interstitial In in amorphous TiO₂, εF = Eg/2, referenced to the VBM / PBEsol on r2SCAN geometries (remark: not checked against measurements; a learned potential made the glass) / energetically favoured charge state: 3 e
antipolar Pbca ZrO₂ (001) slab in vacuum (6 cation layers), indexed on a 10.1 × 5.3 × 5.1 Å cell, clean surfaces, 1 Ge substituting for Zr per 53 Å² cell, dopants in the central layers / r2SCAN+rVV10 (remark: not checked against measurements) / layer-resolved mean bond-vector change on doping, cation layer 1 from either surface, face-averaged: 0.04 Å / layer-resolved mean bond-vector change on doping, cation layer 2 from either surface, face-averaged: 0.10 Å / layer-resolved mean bond-vector change on doping, cation layer 3 from either surface, face-averaged: 0.14 Å
reaction Ru(chd)(CO)3* → Ru(cyclo[CH2CHCHCHCHCH])(CO)3* + H* on Al-terminated RuAl(100) precovered with 6.2 CH3 per nm², 1.61 nm² cell, chd: 1,3-cyclohexadiene / optB88-vdW//rev-vdW-DF2 (remark: the same calculation in rev-vdW-DF2 missed its lab check on clean surfaces' barriers; the barrier may be too high, as the path starts above the reactants' lowest state) / energy barrier for the surface reaction from the adsorbed initial state: 2.43 eV / saddle-point energy with respect to the gaseous reactant: 1.54 eV
reactant complex of the gas-phase abstraction Hf(N(CH3)2)3Cp + OH → Hf(CH3NCH2)(N(CH3)2)2Cp + H2O, spin multiplicity 2 / PW6B95-D3(BJ)//ωB97X-D3(BJ) (remark: not checked against measurements) / enthalpy minus the summed enthalpies of the isolated reactants, all at 298 K: -222.2 kJ mol⁻¹
bixbyite indium oxide, silicon–zinc complex (Si_In–Zn_In), charge +1, spin 1/2, on the In site with 6 O at a mean 2.19 Å and the In site with 6 O at a mean 2.19 Å, about C1 symmetry, nucleus: Si with 4 O at 1.65 to 1.68 Å, part of the defect, 2.63 Å from the atom with the most spin / DD-PBE0 on HSE06 geometries (remark: a lower, rearranged state exists; the isotropic part lacks core polarization) / ²⁹Si Fermi contact term: 16.3 MHz / ²⁹Si anisotropic hyperfine parameter b (with A∥ = a + 2b): -0.54 MHz
a-SiOₓ with x = 1.5 and one extra Co atom, defect charge -1, energetically preferred site of each cell, arithmetic mean over cells / DFT-r2SCAN (remark: the glass is a bond-switching model) / total magnetisation: 0.0 μB
amorphous In-Zn oxide (In:Zn = 1:5), Zn atom (bonded to 4 O at 1.96 to 2.04 Å) (the lower in coupling of 2 such), defect-free, quenched sample 6 / r2SCAN with semicore states (remark: such values missed their lab check; a learned potential made the glass; the sign means little, as η is near 1) / electric quadrupole interaction constant C_Q(⁶⁷Zn): 15.8 MHz
rutile TiO2 with 1 Ga for Ti and 1 P for Ti in 16 formula units, lowest arrangement found, stress-free, space group P1, the ideal rutile cell's axes a ≤ b, single domain at 0 K and fixed strain / r2SCAN+rVV10 with PBEsol's Born charges and ε∞ (remark: this method missed its lab check; the rutile cell can't hold a distortion that may lower it; the cell is polar, so this may be a frozen ferroelectric's response; undoped rutile TiO2 comes out much too soft) / c-axis relative permittivity between −1 and +1 MV/cm: 149 / field-induced polarization at 1 MV/cm along c (stiffer field polarity): 11.54 μC/cm2 / energy-storage density W at E = 1 MV/cm (E ∥ c, stiffer polarity): 5.40 J/cm³ / electric polarisation induced by a 1 MV/cm field in the more polarisable sense of the c axis: 14.60 μC/cm2 / dielectric energy storage density at 1 MV/cm along the more polarizable of the +c and −c directions: 6.43 J/cm³
(110) surface of germanium with every outermost atom terminated by a single hydrogen atom, etch step (*Ge)(*GeH)2Ge(CH3) + H2O(g) → (*Ge)(*GeH)Ge(CH3)(OH) + *GeH2 (H2O breaking the Ge-Ge chain bond), simulation box with 1.36 nm² in-plane area / r2SCAN+rVV10 (remark: not checked against measurements) / adsorption energy E_ads before reaction (negative = exothermic): -0.19 eV / ΔE (separated reactants → product): 1.39 eV / reaction energy from separated reactants to product at the most favorable site found: 1.24 eV
the reaction Si3H8* → SiH3SiH2SiH2* + H* on Si-terminated tetragonal MoSi2(112) precovered with 6.5 Br per nm², 1.24 nm² cell / harmonic transition-state theory on rev-vdW-DF2 (remark: this method missed its lab check on clean surfaces' barriers; the surface itself rearranges; the layer rearranges into a higher form than its reference, and a lower one may exist; the layer has a lower arrangement that the search missed) / log10(k_rev/s⁻¹) at 300 °C, per site at unit coverages: 2.7
m-zirconia, gallium-for-zirconium substitution, charge +1, spin 1, about C1 symmetry, nucleus: O with 2 Zr at 2.06 to 2.11 Å and 1 O at 2.32 Å, 3.04 Å from the atom with the most spin / DFT-HSE06 (remark: a lower, rearranged state exists) / p-orbital spin population in the atom's PAW sphere: 0.581 electrons
α-quartz SiO2 (P3221), Mg on Si's site next to interstitial Na, charge 0, spin 1/2, about C1 symmetry, nucleus: O with 2 Si at 1.62 Å, 4.82 Å from the atom with the most spin / r2SCAN on HSE06 geometries (remark: in a test radical the isotropic part was over 25% off the all-electron value) / ¹⁷O hyperfine coupling (Axx + Ayy + Azz)/3: -10.3 MHz / axial component of the ¹⁷O hyperfine tensor, (A∥ − A_iso)/2: -3.01 MHz